At the r²SCAN level, Sc23AgSe24S24 in P1, no. 1 shows a shear modulus of 29 GPa and a Young modulus of 73 GPa.
According to r²SCAN, ZrBaO3 in P63/mmc, no. 194 has a total magnetic moment per atom of 0.0 μB/atom.
According to r²SCAN, ReMoSi3 in I4mm, no. 107 has a volume per atom of 13 Å^3/atom.
According to r²SCAN, Mn2Co in I4/mmm has a charge-current spin polarization Pj (majority spin positive) of 0.00 %, a minimum plasma frequency over all directions of 0.77 eV, a plasma frequency maximized over polarization directions of 1.32 eV, a resistivity–mean free path product of 97.0 10⁻¹⁶ Ω m², a ρλ along the best axis of 82.3 10⁻¹⁶ Ω m² and a ρλ along the worst axis of 150.7 10⁻¹⁶ Ω m².
According to r²SCAN, a neutral copper vacancy defect in Al3CuNi2 in Cmmm, no. 65 (Cu-rich) has an energy of formation of 0.4 eV.
At the RPA on RPBE's orbitals, for r2SCAN+rVV10's lowest face level, RaTe in Fm-3m, no. 225 shows a surface formation energy calculated within the random-phase approximation (RPA) of 0.34 J/m².
At the r²SCAN level, Nb3Co3AlSnSb in Cm shows a volume per atom of 17 Å^3/atom.
According to r2SCAN+rVV10, WScCsO3F4 in P1, no. 1 has a crystallographic density Dx of 4.85 g/cc, a decomposition energy ΔEd (compound minus competing phases) of 47 meV/atom and a crystal binding energy relative to isolated atoms of 5.81 eV atom⁻¹.
At the DD-RSH-CAM level, pyrochlore Sc2Si2O7 shows a calculated energy by which the lowest direct gap exceeds the band gap with the DD-RSH-CAM functional of 0.11 eV.
At the r²SCAN level, Ni4W2Ta3 in R-3m, no. 166 shows a root mean square Fermi velocity of 1.74 10⁵ m/s, an a-axis plasma energy ħω_p of 1.98 eV, a ħω_p,b of 1.98 eV and a plasma frequency along the c axis of 2.50 eV.
At the GGA-PBEsol level, Au2Ir4Sc5Na in P4/mmm, no. 123 shows a total magnetic moment per atom of 0.0 μB/atom.
According to r2SCAN+U, NiGeB2O6 in R-3, no. 148 has a shear modulus of 111 GPa and a Young modulus of 281 GPa.
At the G0W0 with spin-orbit coupling level, pyrite-type CdS2 in Pa-3, no. 205 shows a calculated band-gap energy of 2.4 eV.
At the r²SCAN level, CuTmO2 in P63/mmc, no. 194 shows a hole self-trapping energy of 0.22 eV and a self-trapped hole level depth of 0.70 eV.
According to r²SCAN, Ga8CuNa7Si16O48 in C2, no. 5 has a ΔHf of -2.6 eV atom⁻¹.
According to r2SCAN+rVV10, WYCa5O5NF6 in P1, no. 1 has a crystallographic density Dx of 4.36 g/cc, a decomposition energy ΔEd (compound minus competing phases) of 65 meV/atom and a crystal binding energy relative to isolated atoms of 6.05 eV atom⁻¹.
According to r2SCAN+rVV10, HgBe2Te3 in Imm2 has a crystallographic density Dx of 6.41 g/cc and a crystal binding energy relative to isolated atoms of 2.99 eV atom⁻¹.
At the r²SCAN level, Co2AgO4 in P2/m, no. 10 shows a ΔHf of -1.0 eV atom⁻¹.
According to HSE06, BiMgCaI in P3m1, no. 156 has a calculated band-gap energy of 1.9 eV.
According to r2SCAN+rVV10, In2Zr2Si3Te in Pmmm, no. 47 has a total magnetic moment per atom of 0.0 μB/atom.
According to HSE06, IrCu8Ba7Si16O48 in P1, no. 1 has a ΔHf of -2.5 eV atom⁻¹.
According to r²SCAN, Ti4Sc5N7 in C2/m, no. 12 has a ΔHf of -1.9 eV atom⁻¹.
According to r²SCAN, Cu4Al4Si7Se10S8 in P1 has a ΔHf of -0.7 eV atom⁻¹.
At the RPBE level, the (100) surface of Au2GeP3 in Pc (slab: large) shows an energy of hydrogen adsorption with the revised Perdew–Burke–Ernzerhof (RPBE) functional of -0.37 eV, an energy of chlorine adsorption with the revised Perdew–Burke–Ernzerhof (RPBE) functional of -1.04 eV and a RPBE adsorption energy of H relative to that of Cl of 0.66 eV.